HgRbCsTe in F-43m, No. 216
functional: PBEsol
formation energy: -0.7 eV per atom

GeSiC in P3m1, No. 156, -3% uniaxial strain along [0001]
functional: r2SCAN
volume: 14 Å³ per atom

GaPt<sub>2</sub>CaSr in Imm2, No. 44
functional: r2SCAN
remark: without LO-TO splitting
highest zone-center phonon frequency: 212 cm⁻¹

HfAl2Mn3 in P4/mmm
functional: r2SCAN
formation energy: -0.2 eV per atom

Mg<sub>7</sub>CdS<sub>5</sub>Se<sub>3</sub> in P3m1, No. 156
functional: PET-OMat-S (machine-learned potential)
elastic constant C44: 14.49 GPa
Poisson's ratio (Hill average): 0.350
longitudinal speed of sound in a polycrystal: 5.053 km/s
transverse speed of sound in a polycrystal: 2.430 km/s
elastic Debye temperature: 278.6 K

FeIr2Al3 in P4/mmm
functional: r2SCAN
remark: without LO-TO splitting
highest zone-center phonon frequency: 429 cm⁻¹

MgLaCuP2 in P3m1
functional: r2SCAN
remark: without LO-TO splitting
highest zone-center phonon frequency: 375 cm⁻¹

SnNa<sub>2</sub>K<sub>2</sub>O<sub>4</sub> in C2/m, No. 12
functional: r2SCAN+D3(BJ)
static dielectric constant: 8

RbBrCl<sub>2</sub> in P6<sub>3</sub>/mmc, No. 194
functional: LDA
mean electron effective mass: 1.27 electron masses

Mn<sub>2</sub>MgSe<sub>2</sub>Te in Imm2, No. 44
functional: r2SCAN
remark: not the ground state
mean electron effective mass: 1.72 electron masses

AlIn<sub>4</sub>PAs<sub>4</sub> in Imm2, No. 44
functional: HSE06
calculated band gap: 0.9 eV

FeIr2 in P-3m1
functional: LDA
density of states within about 0.4 eV of the Fermi level: 1.190 states/eV per atom
spin polarisation near the Fermi level: 1.38 %
largest spin moment on one atom: 2.201 μB